DFT results

Calculations on interstitial O in non-crystalline Ga-Zn oxide of metal ratio Ga:Zn = 1:2 (at a site where it rests at charge 0 as a peroxide ion, with O bonded to Ga at 1.89 Å, Zn at 2.03 Å, and O bonded to Zn at 2.05 Å, Zn at 2.23 Å, Zn at 2.24 Å) with HISS (remark: a learned potential made the glass; not checked against measurements, and a related check on crystals missed; one site in one model) yield a (0/-2) level's depth below the conduction band minimum of 1.81 eV and a (0/-2) level relative to the valence band maximum of 1.85 eV.
Calculations on a C atom (in C13H17HfO; bonded to 3 H and C; C-C 1.47 Å) of reacted Hf(MeCp)2Me(OMe) (split into C13H17HfO (on Ru) and CH3 (on Ru)) on bare Ru(0001) (coverage 0.63 per nm²) with r²SCAN on r²SCAN+rVV10 geometries (remark: other products may be lower) yield a Bader effective charge of carbon in the ground state of 0.00 e, a final-state Bader charge of C, including the core-hole charge of -1.18 e and an adsorbate's uptake of Bader electrons in response to core ionisation (overstates the charge transfer) of 0.56.
With optB88-vdW//rev-vdW-DF2, we obtain for the dissociation step *CCHCHCHCHC → *CHCHCHC + *CHC on the (110) facet of Mo (remark: the same calculation in rev-vdW-DF2 missed its lab check) a reaction barrier measured from the adsorbed reactant of 0.58 eV.
With HSE06 on r²SCAN geometries, we obtain for an O atom (bonded to 1 In and 2 Ga; 2.90 Å from the defect) at an O vacancy holding one H (charge -1; as H on metal; the missing O was bonded to 3 In and 1 Ga; nearest metals Ga at 1.9 Å, In at 2.6 Å, In at 2.7 Å, In at 3.1 Å and Ga at 3.2 Å) in a-InGaZnO4 (low density, 5.53 g/cc) (remark: such values missed their lab check; a learned potential made the glass; metals trap two of the electrons, and in HSE06 such forms are almost never as stable as charge +1; includes a lasting rearrangement of the glass) a ¹⁷O C_Q of 4.29 MHz.
Calculations on the gas-phase dissociative ionization e⁻ + Ru(CO)3(NCMe) → Ru(CO)2(NCMe) + CO⁺ + 2 e⁻ (NCMe: acetonitrile) with PBE0-D3(BJ)//ωB97X-D3(BJ) (remark: not checked against measurements) yield a 0 K thermochemical limit for the reaction of 15.77 eV.
Calculations on an adsorbed Cu monomer at a type-B step (triangular microfacet) on Rh(111) with transition-state theory on RPBE with PBEsol's prefactor (remark: the same calculation in r2SCAN+rVV10 missed its lab check on barriers; the prefactor is assumed, and may be tenfold off) yield a per-path rate constant for interlayer exchange down the step at 25 °C of 18 s⁻¹, a per-path rate constant for interlayer exchange down the step at 100 °C of 2900 s⁻¹, a per-path rate constant for interlayer exchange down the step at 250 °C of 990000 s⁻¹ and a per-path rate constant for interlayer exchange down the step at 400 °C of 2.5e+07 s⁻¹.
With r2SCAN, we obtain for Sn on Ge's site at the Lomer edge dislocation in Ge in Fd-3m (Burgers vector 1/2⟨110⟩, line along ⟨110⟩, glide plane (001), core structure: 5/7 ring, one defect per 16.1 Å of line) (remark: the crystal between the cell's cores is strongly sheared) a distance between tin and its closest atom in the bulk, charge 0 of 2.59 Å, a Lowdin charge of Sn, bulk defect in charge state 0 of 0.26 e and a bulk defect relaxation volume (q = 0) of 11.0 Å³.
With RPBE//rev-vdW-DF2, we obtain for the reaction CO* → C* + O* on Al/Ir-terminated IrAl(110) a reaction barrier measured from the adsorbed reactant of 3.19 eV and a TS energy vs. gas-phase reactant of 1.34 eV.
Calculations on the Pd–Hg pair (neutral atoms, isolated) (lowest electronic state found) with scalar-relativistic r²SCAN yield a HOMO energy at 0.9 Å of -6.26 eV, a HOMO energy at 1 Å of -5.89 eV, a HOMO energy at 1.1 Å of -4.91 eV, a HOMO energy at 1.2 Å of -5.00 eV, a HOMO energy at 1.3 Å of -4.51 eV and a HOMO energy at 1.4 Å of -4.34 eV.
With transition-state theory on r²SCAN+rVV10, we obtain for the reaction O-H* + Ru(EtCp)2 → O-Ru(EtCp)* + EtCpH (Ru(EtCp)2 = bis(ethylcyclopentadienyl)ruthenium) at a full inhibitor layer of (dimethylamino)trimethylsilane (bound by SiMe3(NMe2) + H* → SiC3H9* + C2H7N; 3.4 per nm²), less one molecule per cell, on a-TiO2 with a surface OH coverage of 4.1 per nm² (1.46 nm² cell, gas at 10 Pa) (remark: not checked against measurements; one patch of a glass that a learned potential made; with estimated vibrations) an Arrhenius activation energy at 250 °C, relative to the adsorbed state of 2.03 eV, a log10 of the pre-exponential factor for the reaction from the adsorbed state in s⁻¹ at 250 °C of 12.7, a log10(k/s⁻¹) from the adsorbed state at 250 °C of -6.8, a log10 of the reverse rate constant in s⁻¹ at 250 °C of 3.5, an Arrhenius activation energy for desorption of the gaseous product at 250 °C of 1.16 eV and a log10 of the prefactor of desorption of the gaseous product in s⁻¹ at 250 °C of 18.3.
With HSE06 ΔSCF on r²SCAN+rVV10 geometries, we obtain for an N atom (bonded to 2 C and Hf; one of 3 alike) of intact adsorbed Hf(NEtMe)4 on amorphous SiO2 surface at a coverage of 4.1 OH per nm² (coverage 0.69 per nm²) (remark: not checked against measurements; one small patch, and a learned potential made the glass; the surface is metastable, as it has a lower form; at best metastable, as a reacted form is lower) a XPS chemical shift of N 1s referenced to N bonded to 2 C and one Hf in TEMAHf vapor of 0.25 eV.
Calculations on Mg on Si's site in β-Si3N4 in P63/m (charge -2, Cs symmetry, local vibrational mode: the 3rd highest of 3, mostly of atoms other than the defect's Mg) with r2SCAN (remark: may lie within the host's longitudinal optical band) yield a kinetic energy distribution (KED) fraction for the more strongly contributing of 2 N atoms located 1.94 Å from the defect Mg of 0.70, a normalised kinetic energy distribution (KED) weight of the Si atom contributing more to the mode out of 2 nearby of 0.09, a fractional contribution of a nearby silicon atom to the kinetic energy of the mode (lesser of 2 such contributions) of 0.08 and a proportion of the vibrational mode's kinetic energy carried by an N neighbour 1.94 Å away from the Mg of the defect (lesser share of 2 such neighbours) of 0.03.
Calculations on the Ti–Sn pair (neutral atoms, isolated) (lowest electronic state found, head-on collision, by centre-of-mass energy) with scalar-relativistic Hartree-Fock (remark: not checked against measurements) yield a r_min(E = 1000 eV) of 0.608 Å and a r_min(E = 3000 eV) of 0.4208 Å.
Calculations on Ti in place of one Co atom 0.9 Å below the Co/Si-terminated CoSi(100) surface with rev-vdW-DF2 yield a height of Ti relative to the top atomic plane of the clean surface of -0.46 Å, a Δr(Ti) relative to the lattice site of 0.46 Å, a distance from the titanium atom to its nearest silicon neighbor of 2.49 Å, a distance from the titanium atom to its nearest cobalt neighbor of 2.64 Å, a q_Bader(Ti) of 1.19 e and a largest shift in a host atom's position of 0.52 Å.
Calculations on the reaction [C2H3O2]* + Ru(C6H6)(chd) → [C2H3O2]Ru(C6H6)* + chd (Ru(C6H6)(chd) = (benzene)(1,3-cyclohexadiene)ruthenium) at a full inhibitor layer of acetic acid (bound by AcOH → C2H3O2* + ½ H2; 5.6 per nm²) on pristine (100) surface of TiN (1.78 nm² cell) with r²SCAN+rVV10 (remark: not checked against measurements; a spectator ligand has slipped on or left its metal) yield a ΔE, separated reactants → adsorbed products of 2.84 eV and a reaction energy from the separated reactants to the separated products of 3.38 eV.
Calculations on an Ar-on-Si substitution in tetragonal molybdenum silicide (MoSi2) in I4/mmm with RPBE (remark: not checked against measurements) yield a defect formation energy relative to the lowest-energy Ar site at the Mo-rich limit where a native defect becomes spontaneous of 0.00 eV, a defect formation energy relative to the lowest-energy Ar site at the Si-rich limit where a native defect becomes spontaneous of 2.00 eV and an E_f − E_f,min for Ar sites at mid-range chemical potentials of 0.00 eV.
With transition-state theory on rev-vdW-DF2//r²SCAN+rVV10, we obtain for the etch step (*Ge)(*GeH)(*Si)Si(OH) + HCl(g) → (*Ge)(*GeH)SiCl(OH) + *SiH (HCl breaking the Si-Si back bond) on (100)-oriented Si0.5Ge0.5 with every surface dimer passivated as Si–OH and Ge–H, on alternate sides of the dimer row (at the Si that starts bonded to O at 1.66, Si at 2.36, Ge at 2.40 and Ge at 2.47 Å, whose 2.36 Å bond breaks, 1.22 nm² cell) (remark: r2SCAN+rVV10 missed its lab check on barriers; a lower path may exist; one random arrangement of the alloy) a log base 10 of the number of barrier crossings per second per open site from the gas at 25 °C and 1 Torr of -11.4, a log base 10 of the number of barrier crossings per second per open site from the gas at 250 °C and 1 Torr of -5.6, a log base 10 of the number of barrier crossings per second per open site from the gas at 600 °C and 1 Torr of -2.3, a log₁₀ of the surface reaction rate constant k (s⁻¹) from the adsorbed state at 25 °C of -8.6, a log₁₀ of the surface reaction rate constant k (s⁻¹) from the adsorbed state at 250 °C of 0.4 and a log₁₀ of the surface reaction rate constant k (s⁻¹) from the adsorbed state at 600 °C of 5.3.
Calculations on NH2 on the fully Si–CH3 terminated Si(111) surface (coverage 0.87 per nm², intact) with r²SCAN+rVV10 (remark: at best metastable, as a reacted form is lower in r2SCAN+rVV10; a bond of the surface opens) yield a shortest bond length between an N atom of the adsorbate and an Si atom of the surface of 1.73 Å and a largest adsorption-induced change in N-H bond length of -0.025 Å.
Calculations on W_6 cluster on the clean Ta-terminated θ-TaN(0001) surface (lowest form found, unreacted with the surface) with RPBE (remark: the same calculation in r2SCAN+rVV10 missed its lab check; a larger cell may hold a lower, longer shape) yield an island binding energy per atom with respect to well-separated adatoms (> 0 if bound) of 0.64 eV, a detachment energy of one atom to an isolated adatom of 0.87 eV, a formation energy per metal atom (reference: bulk metal) of 1.03 eV, an E_b/n relative to isolated gas-phase atoms (positive = bound) of 6.63 eV, an energy required to break up into separate 4- and 2-atom clusters on the surface of 0.41 eV and an energy required to break up into separate 3- and 3-atom clusters on the surface of 1.01 eV.
Calculations on the aqueous conversion of [Si(H2SiO4)(OH)3]⁻ (tetrahedral, singlet, ligand bound by 1 O, protonated at O ×2) to [Si(H3SiO4)(OH)4]⁻ (trigonal bipyramidal, singlet, ligand bound by 1 O, protonated at O ×3) (balanced by liquid water; ligand, in any protonation state: silicate) with r²SCAN-D4/SMD//B3LYP-D4 with no outer waters (remark: not checked against measurements) yield a standard-state Gibbs free energy change (25 °C) of 15.0 kJ mol⁻¹.
With r²SCAN+rVV10, we obtain for a tetragonal P4mm BaTiO3(001) slab between two Co-terminated CoAl(001) contacts held at the same potential (16 cation planes thick, ending in TiO2 below and BaO above, CsCl-type CoAl strained to fit the film, abrupt single-domain model, polarized away from the top interface, planes counted from the interface that the polarization points away from) (remark: not checked against measurements) an average Bader charge of the cations in cation plane 13 of 1.56 e, an average Bader charge of the cations in cation plane 14 of 2.29 e, an average Bader charge of the cations in cation plane 15 of 1.57 e and an average Bader charge of the cations in cation plane 16 of 2.04 e.
Calculations on 28.6 O atoms per nm² between two CsCl-type RuAl(110) crystals (listed from the bottom up, close-packed rows parallel) with r²SCAN + Landauer transport (remark: this method missed its lab check on sharp joins of pure metals; an idealized interface; tunneling, so only an order of magnitude; a lower structure may exist) yield an area-normalized resistance of 296 fΩ m², an average reflection probability R of 99.8 % and a Landauer conductance per unit area of 0.003372 ×10¹⁵ S/m².
Calculations on a Ru-on-Al substitution in monoclinic indium aluminum nitride (InAl7N8) in Cm (an ordered alloy, on the 4b site with 4 N neighbours at a mean 1.90 Å) with r²SCAN with HSE06 band edges yield a ZPL (h⁺ capture at q = 0) of 2.61 eV, a lattice reorganization energy λ (h⁺ capture, initial q = 0) of 0.68 eV, a mean phonon energy ħω for hole capture at q = 0 of 75 meV, a lower bound on the Huang–Rhys factor S for hole capture in charge state 0 of 9.1, a classical hole capture barrier (q = 0) of 1.36 eV and a 300 K emission peak width (FWHM) for capture of a VBM hole by the 0 charge state of 0.56 eV.
With r2SCAN, we obtain for the coincidence interface of Cu(111) with Ta-terminated WC-type TaN(0001) (matched at 4:3 surface cells, rotated by 30°, TaN strained by -0.6% and -0.6%) (remark: not checked against measurements; an idealized interface) a work of cleaving inside the Cu, leaving its interfacial layer attached of 3.10 J/m^2.